Computed values

r2SCAN gives tetragonal YZnSi (I41md) (at the lattice parameters of LaZnSi) a resistivity at 300 K of 44 μΩ cm. PBEsol gives orthorhombic AgCuO2 (Pmmm) a resistivity at 300 K of 49 μΩ cm. PBEsol gives tetragonal CaSc2Au3 (P4/mmm) a resistivity at 300 K of 25 μΩ cm. r2SCAN gives tetragonal BaCu2AsP (I4mm) (at the lattice parameters of BaRh2AsP) a resistivity at 300 K of 30 μΩ cm. r2SCAN gives rhombohedral BaCuAl2 (R-3m) a resistivity at 300 K of 30 μΩ cm. r2SCAN gives tetragonal CuRh3 (P4/mmm) a resistivity at 300 K of 6 μΩ cm. PBEsol predicts that MgTiZnGa (Pmmm) has a resistivity at 300 K of 14 μΩ cm. r2SCAN gives MoSi2-type Ti2Zn a resistivity at 300 K of 49 μΩ cm. PBEsol predicts that SrPt6B2 (P6/mmm) has a resistivity at 300 K of 8 μΩ cm. PBEsol gives α-Ti (remark: doubtful) a resistivity at 300 K of 57 μΩ cm. Experiment gives it a resistivity of 42 μΩ cm (α, hcp, 293 K). r2SCAN predicts that tetragonal PtPdZn (I4mm) has a resistivity at 300 K of 4 μΩ cm. PBEsol gives tetragonal LaRh2Pd4 (I4/mmm) a resistivity at 300 K of 17 μΩ cm. r2SCAN gives orthorhombic Y4OS3 (Cmmm) a resistivity at 300 K of 75 μΩ cm. PBEsol predicts that trigonal Sr3YAl8 (P3m1) has a resistivity at 300 K of 32 μΩ cm. PBEsol gives trigonal ordered Ba0.25Ca0.75Al2 (P3m1) a resistivity at 300 K of 30 μΩ cm. r2SCAN predicts that SrMgPd6 (P4/mmm) has a resistivity at 300 K of 17 μΩ cm.